DFT results

4H-SiC, defect pair of vanadium substituting for Si and Al substituting for Si, 4H polytype, charge -1, spin 1/2, on the hexagonal site of Si and the quasi-cubic site of Si, about Cs symmetry, nucleus: Si with 4 C at 1.85 to 1.90 Å, 3.11 Å from the atom with the most spin, mean of 2 alike by HSE06 (remark: the isotropic part lacks core polarization) → ²⁹Si principal hyperfine coupling constant (smallest in magnitude) -20.8 MHz, median-magnitude eigenvalue of A(²⁹Si) -21.2 MHz, ²⁹Si principal hyperfine coupling constant of largest magnitude -26.0 MHz
Si, defect pair of a Cr interstitial defect and substitutional Zn, charge -1, spin 5/2, about C3v symmetry, nucleus: Si with 4 Si at 2.36 to 2.41 Å and 1 Cr at 2.77 Å, 2.77 Å from the atom with the most spin, mean of 3 alike by HSE06 (remark: the isotropic part lacks core polarization) → ²⁹Si principal hyperfine coupling constant (smallest in magnitude) -1.03 MHz, median-magnitude eigenvalue of A(²⁹Si) 2.51 MHz, ²⁹Si principal hyperfine coupling constant of largest magnitude 3.02 MHz
α-quartz SiO₂, defect pair of a Li interstitial defect and Ge substituting for Si, charge 0, spin 1/2, about C1 symmetry, nucleus: Si with 4 O at 1.61 to 1.63 Å, 3.3 Å from the atom with the most spin by HSE06 (remark: this charge is never the stable one; the isotropic part lacks core polarization) → ²⁹Si principal hyperfine coupling constant (smallest in magnitude) -9.79 MHz, median-magnitude eigenvalue of A(²⁹Si) -9.86 MHz, ²⁹Si principal hyperfine coupling constant of largest magnitude -11.7 MHz
zircon-type HfSiO₄, defect pair of a H interstitial defect and Al substituting for Si, charge +1, spin 1/2, about C1 symmetry, nucleus: Si with 4 O at 1.62 to 1.63 Å, 3.43 Å from the atom with the most spin by HSE06 (remark: the isotropic part lacks core polarization) → ²⁹Si principal hyperfine coupling constant (smallest in magnitude) 1.51 MHz, median-magnitude eigenvalue of A(²⁹Si) 2.51 MHz, ²⁹Si principal hyperfine coupling constant of largest magnitude 2.65 MHz
zinc-blende SiGe, Mn interstitial defect, an ordered alloy, charge +2, spin 5/2, about Td symmetry, nucleus: Si with 4 Ge at 2.40 to 2.47 Å and 1 Mn at 2.51 Å, 2.51 Å from the atom with the most spin, mean of 4 alike by HSE06 (remark: the isotropic part lacks core polarization) → ²⁹Si principal hyperfine coupling constant (smallest in magnitude) 2.77 MHz, median-magnitude eigenvalue of A(²⁹Si) 2.77 MHz, ²⁹Si principal hyperfine coupling constant of largest magnitude 5.39 MHz